Simulation summary

formula; symmetry; system; theory; remark; result
YPt2Si; Pnma, #62; r2SCAN-relaxed structure, c < b < a; HSE06 + Boltzmann transport with a constant mean free path; the same calculation in r2SCAN missed its lab check; "low-field Hall coefficient R_0 for H ∥ a at T = 295 K -4.73 ×10⁻¹⁰ m³/C; ordinary Hall coefficient R_0 at 295 K in a weak field parallel to b (negative for electron-like carriers) -8.80 ×10⁻¹⁰ m³/C; ordinary Hall coefficient R_0 in the low-field limit (T = 295 K, H ∥ c, negative for electrons) -6.32 ×10⁻¹⁰ m³/C; directionally averaged low-field Hall coefficient R_0 at T = 295 K -6.62 ×10⁻¹⁰ m³/C"
LaIrP; I4_1md, #109; crystal structure from r2SCAN; r2SCAN+SOC + Boltzmann transport with a constant relaxation time; "the same calculation in r2SCAN missed its lab check on Hall coefficients for a constant mean free path; a component's sign depends on the scattering that is assumed"; "low-field Hall coefficient R_0 for H ∥ a at T = 295 K 2.56 ×10⁻¹⁰ m³/C; ordinary Hall coefficient R_0 in the low-field limit (T = 295 K, H ∥ c, negative for electrons) -0.866 ×10⁻¹⁰ m³/C; directionally averaged low-field Hall coefficient R_0 at T = 295 K 1.42 ×10⁻¹⁰ m³/C"